Calculated properties

crystal  functional  result
substitutional arsenic impurity at the a-Ti0.33(Si,Ge)0.67-on-Si0.5Ge0.5 contact (sample 2, atomic plane 1, Si site 1, first shell of 2 Ge and 2 Si)  HSE06 with spin–orbit coupling  segregation energy E_seg from the bulk -1.07 eV; electron barrier height shift -0.259 eV
Ru (11-23) grain boundary with interstitial O at site 1 and substitutional S at the loose site  PET-MAD (a learned potential)  grain boundary segregation energy per defect -1.80 eV; grain boundary energy -0.463 J/m²; excess volume Vex 0.784 Å
Cu Σ5(210) GB with two O interstitials (sites 1 and 2) and substitutional S (compressed site)  PET-MAD (a learned potential)  grain boundary segregation energy per defect -0.938 eV; grain boundary energy -2.19 J/m²; excess volume Vex 3.39 Å
O-doped Mo Σ3(112) grain boundary (interstitial site 1, 2-fold supercell)  PET-MAD (a learned potential)  grain boundary segregation energy per defect -1.88 eV; grain boundary energy -0.648 J/m²; excess volume Vex 0.269 Å
a Σ5(310) grain boundary in Co with C in hole 1  r2SCAN (our DFT code, relaxing)  grain boundary segregation energy per defect -0.89 eV; grain boundary energy 0.7 J/m²; excess volume Vex 0.260 Å; specific resistance 0.8735 fΩ m²
B-doped a-Ti0.33Si0.67/Si contact (sample 4, dopant on Si site 13 in the film, coordination 5 Ti + 4 Si)  PET-MAD (a learned potential, unrelaxed)  segregation energy E_seg from the bulk -0.994 eV
O* on Nb_ML/Mo/Nb(110)  BEEF-vdW (Quantum ESPRESSO)  energy of adsorption of oxygen at 1/4 ML surface coverage -4.88 eV; adsorption energy of oxygen on increasing the coverage from 1/4 to 1/2 ML -4.65 eV; work function change at 1/4 ML 0.06 eV; ν(O–surface) at 1/4 ML coverage 471 1/cm
arsenic dopant replacing silicon at site 3 of atomic plane 4 (coordinated by 4 Si) at the interface between silicon and amorphous Ti0.50Si0.50, wide sample 1  a tunnelling model on r2SCAN (VASP, relaxed)  log10(ρc [Ω·cm²]) -9.45